First-principles data

At the a collision-limit estimate on r²SCAN-D4//PBE0-D3(BJ) level, the gas-phase reaction [Ga(SH)3]2 → 2 Ga(SH)3 (remark: not checked against measurements) shows a log10 of an upper bound on the high-pressure rate constant in s⁻¹ (200 °C) of 8.5, a log10 of an upper bound on the high-pressure rate constant in s⁻¹ (300 °C) of 10.3 and a log10 of an upper bound on the high-pressure rate constant in s⁻¹ (400 °C) of 11.5.

According to a collision-limit estimate on ωB97M-V//PBE0-D3(BJ), the gas-phase reaction [Sc(vinyl)3]2 → 2 Sc(vinyl)3 (remark: not checked against measurements) has a log10 of an upper bound on the high-pressure rate constant in s⁻¹ (200 °C) of 2.3, a log10 of an upper bound on the high-pressure rate constant in s⁻¹ (300 °C) of 5.4 and a log10 of an upper bound on the high-pressure rate constant in s⁻¹ (400 °C) of 7.6.